First-principles data

Q: What does ωB97M-V//ωB97X-D3(BJ) give for the gas-phase abstraction In(CH3)3 + CF3 → In(CH2)(CH3)2 + CHF3?
A: The ΔH_rxn at 298 K is -26.3 kJ/mol, the molar Gibbs energy change on reaction at 100 °C and a pressure of 1 bar is -26.9 kJ/mol, the molar Gibbs energy change on reaction at 200 °C and a pressure of 1 bar is -27.5 kJ/mol, the molar Gibbs energy change on reaction at 300 °C and a pressure of 1 bar is -28.2 kJ/mol and the molar Gibbs energy change on reaction at 400 °C and a pressure of 1 bar is -29.0 kJ/mol.

Task: estimate the PW6B95-D3(BJ)//ωB97X-D3(BJ) result for the gas-phase addition MoO2(acac)2 + SiH4 → Mo(SiH3O)(acac)2(OH) (acac: acetylacetonate) (remark: not checked against measurements).
Answer: ΔH_rxn at 298 K -127.4 kJ/mol

Task: estimate the CCSD(T)//ωB97X-D3(BJ) result for the gas-phase formation of RuO(SiCl3)F3 and HF from RuOF4 and SiHCl3 by silylation (remark: not checked against measurements; a species has a lower, rearranged form).
Answer: ΔH_rxn at 298 K -99.1 kJ/mol

Q: What does r2SCAN-D4//ωB97X-D3(BJ) give for the gas-phase ligand exchange Nb((CH3)3CN)(N(CH3)2)3 + Al(CH3)2Cl → Nb((CH3)3CN)(N(CH3)2)2Cl + Al(N(CH3)2)(CH3)2 (remark: not checked against measurements)?
A: The ΔH_rxn at 298 K is -26.9 kJ/mol.

Q: What does PW6B95-D3(BJ)//ωB97X-D3(BJ) give for the gas-phase protolysis RhH(CO)4 + CH3C(O)OH → Rh(CH3C(O)O)(CO)4 + H2 (remark: the same calculation in ωB97M-V missed its lab check on transition metals' reaction enthalpies)?
A: The ΔH_rxn at 298 K is 50.2 kJ/mol.

Task: estimate the ωB97M-V//ωB97X-D3(BJ) result for the gas-phase formation of WO(CH3)2Cl2 and Al(CH3)2Cl from WO(CH3)Cl3 and Al(CH3)3 via ligand exchange (remark: not checked against measurements).
Answer: ΔH_rxn at 298 K -64.0 kJ/mol, molar Gibbs energy change on reaction at 100 °C and a pressure of 1 bar -64.8 kJ/mol, molar Gibbs energy change on reaction at 200 °C and a pressure of 1 bar -65.2 kJ/mol, molar Gibbs energy change on reaction at 300 °C and a pressure of 1 bar -65.7 kJ/mol and molar Gibbs energy change on reaction at 400 °C and a pressure of 1 bar -66.1 kJ/mol

Task: estimate the ωB97M-V//ωB97X-D3(BJ) result for the gas-phase protolysis In(CH3)3 + (CH3)2NNH2 → In(CH3N(CH3)NH)(CH3)2 + CH4.
Answer: ΔH_rxn at 298 K -50.3 kJ/mol, molar Gibbs energy change on reaction at 100 °C and a pressure of 1 bar -33.2 kJ/mol, molar Gibbs energy change on reaction at 200 °C and a pressure of 1 bar -28.1 kJ/mol, molar Gibbs energy change on reaction at 300 °C and a pressure of 1 bar -22.8 kJ/mol and molar Gibbs energy change on reaction at 400 °C and a pressure of 1 bar -17.4 kJ/mol

Task: estimate the CCSD(T)//ωB97X-D3(BJ) result for the homogeneous gas-phase protolytic reaction between GeH3NH2 and NH3 producing GeH2(NH2)2 and H2.
Answer: ΔH_rxn at 298 K -6.1 kJ/mol

Task: estimate the ωB97M-V//ωB97X-D3(BJ) result for the gas-phase oxidative addition MoHCp(CO)2 + N2H4 → MoH(NH2)2Cp(CO)2 (remark: this method missed its lab check on transition metals' reaction enthalpies).
Answer: ΔH_rxn at 298 K -140.8 kJ/mol, molar Gibbs energy change on reaction at 100 °C and a pressure of 1 bar -79.0 kJ/mol, molar Gibbs energy change on reaction at 200 °C and a pressure of 1 bar -63.0 kJ/mol, molar Gibbs energy change on reaction at 300 °C and a pressure of 1 bar -47.5 kJ/mol and molar Gibbs energy change on reaction at 400 °C and a pressure of 1 bar -32.4 kJ/mol

Task: estimate the PW6B95-D3(BJ)//ωB97X-D3(BJ) result for the homogeneous gas-phase protolytic reaction between W(CH3O)3Cl2 and CH3OH producing W(CH3O)4Cl and HCl (remark: the same calculation in ωB97M-V missed its lab check on transition metals' reaction enthalpies; strong spin-orbit coupling is left out).
Answer: ΔH_rxn at 298 K 21.8 kJ/mol

Q: What does PBE0-D3(BJ)//ωB97X-D3(BJ) give for the homogeneous gas-phase protolytic reaction between Ta(CH3)2Cl2I and HI producing Ta(CH3)Cl2I2 and CH4 (remark: the same calculation in ωB97M-V missed its lab check on transition metals' reaction enthalpies)?
A: The ΔH_rxn at 298 K is -129.8 kJ/mol.

Q: What does ωB97M-V//ωB97X-D3(BJ) give for the gas-phase insertion reaction of GeH2 with BCl3 giving BCl2GeH2Cl?
A: The ΔH_rxn at 298 K is -138.5 kJ/mol, the molar Gibbs energy change on reaction at 100 °C and a pressure of 1 bar is -85.9 kJ/mol, the molar Gibbs energy change on reaction at 200 °C and a pressure of 1 bar is -71.2 kJ/mol, the molar Gibbs energy change on reaction at 300 °C and a pressure of 1 bar is -56.6 kJ/mol and the molar Gibbs energy change on reaction at 400 °C and a pressure of 1 bar is -42.0 kJ/mol.

Q: What does ωB97M-V//ωB97X-D3(BJ) give for the gas-phase protonolysis of (MeCp)Rh(chd) by CH3OH, giving Rh(CH3O)(chd) and MeCpH (MeCpH: 1-methylcyclopentadiene, chd: 1,3-cyclohexadiene) (remark: this method missed its lab check on transition metals' reaction enthalpies)?
A: The ΔH_rxn at 298 K is 180.7 kJ/mol, the molar Gibbs energy change on reaction at 100 °C and a pressure of 1 bar is 169.4 kJ/mol, the molar Gibbs energy change on reaction at 200 °C and a pressure of 1 bar is 166.9 kJ/mol, the molar Gibbs energy change on reaction at 300 °C and a pressure of 1 bar is 164.6 kJ/mol and the molar Gibbs energy change on reaction at 400 °C and a pressure of 1 bar is 162.4 kJ/mol.

Q: What does r2SCAN-D4//ωB97X-D3(BJ) give for the gas-phase formation of TaH3I2 and SiH3I from TaH2I3 and SiH4 via ligand exchange (remark: not checked against measurements)?
A: The ΔH_rxn at 298 K is 85.8 kJ/mol.

Q: What does PBE0-D3(BJ)//ωB97X-D3(BJ) give for the gas-phase abstraction Ni(tmeda)Cl2 + O → Ni(CH3N(CH3)CH2CHN(CH3)CH3)Cl2 + OH (tmeda: tetramethylethylenediamine) (remark: the same calculation in ωB97M-V missed its lab check on transition metals' reaction enthalpies; spin-contaminated)?
A: The ΔH_rxn at 298 K is -74.1 kJ/mol.

Task: estimate the PBE0-D3(BJ)//ωB97X-D3(BJ) result for the gas-phase protolysis RhCl(CO)2 + PH3 → Rh(PH2)(CO)2 + HCl (remark: the same calculation in ωB97M-V missed its lab check on transition metals' reaction enthalpies).
Answer: ΔH_rxn at 298 K 34.8 kJ/mol